r2SCAN meta-GGA run on interstitial carbon at the coincidence boundary between the (110) face of tetragonal MoSi2 and the N-terminated TiN(111) surface, one solute atom per 0.71 nm², matched at 4:9 surface cells, rotated by 0.1°, TiN strained by 0.9% and 0.6% (remark: not checked against measurements; an idealized interface, with no sites tried inside the TiN) finished: segregation energy from an interstitial site in bulk MoSi2 (negative if bound) (most stable site) = -3.73 eV
DFT (PBEsol) run on B interstitial at the coincidence-lattice interface between tetragonal MoSi2(110) and Si-terminated 3C-SiC(111), one solute atom per 0.71 nm², matched at 4:9 surface cells, rotated by 0.1°, SiC strained by -2% and -2.3% (remark: not checked against measurements; an idealized interface, with no sites tried inside the SiC) finished: segregation energy from an interstitial site in bulk MoSi2 (negative if bound) (most stable site) = -1.68 eV
r2SCAN meta-GGA run on interstitial O segregated to the (114)[1-10] STGB of C11b-structured MoSi2, one solute atom per 0.81 nm² (remark: not checked against measurements) finished: segregation energy from an interstitial site in bulk MoSi2 (negative if bound) (most stable site) = -2.86 eV
r2SCAN+rVV10 run on interstitial C at the coincidence interface of tetragonal MoSi2(110) with two sheets of graphene, most stable interstitial site, one solute atom per 0.71 nm², matched at 4:13 surface cells, rotated by 13.9°, graphene strained by 2.1% and 1.8% (remark: not checked against measurements; an idealized interface, with no sites tried inside the graphene) finished: segregation energy from an interstitial site in bulk MoSi2 (negative if bound) = -4.03 eV
r2SCAN meta-GGA run on interstitial N at the coincidence interface of tetragonal MoSi2(110) with Ru(0001), most stable interstitial site, one solute atom per 1.24 nm², matched at 7:19 surface cells, rotated by 4.2°, Ru strained by 1.6% and 1.3% (remark: not checked against measurements; an idealized interface, with no sites tried inside the Ru) finished: segregation energy from an interstitial site in bulk MoSi2 (negative if bound) = -2.54 eV
r2SCAN meta-GGA run on interstitial H at the coincidence interface of tetragonal MoSi2(110) with β-Si3N4(0001), most stable interstitial site, one solute atom per 0.53 nm², matched at 3:1 surface cells, rotated by 29.9°, Si3N4 strained by 3.1% and 2.8% (remark: not checked against measurements; an idealized interface, with no sites tried inside the Si3N4) finished: segregation energy from an interstitial site in bulk MoSi2 (negative if bound) = -1.61 eV
r2SCAN meta-GGA run on interstitial H at the coincidence interface of tetragonal MoSi2(110) with Ti(0001), most stable interstitial site, one solute atom per 0.71 nm², matched at 4:9 surface cells, rotated by 0.1°, Ti strained by 2.8% and 2.5% (remark: not checked against measurements; an idealized interface, with no sites tried inside the Ti) finished: segregation energy from an interstitial site in bulk MoSi2 (negative if bound) = -1.94 eV
RPBE run on interstitial carbon at the coincidence interface joining the (110) face of tetragonal MoSi2 to the nitrogen-terminated (0001) face of TaN in the WC structure, one solute atom per 0.71 nm², matched at 4:9 surface cells, rotated by 0.1°, TaN strained by 2.8% and 2.5% (remark: not checked against measurements; an idealized interface, with no sites tried inside the TaN) finished: segregation energy from an interstitial site in bulk MoSi2 (negative if bound) (most stable site) = -3.44 eV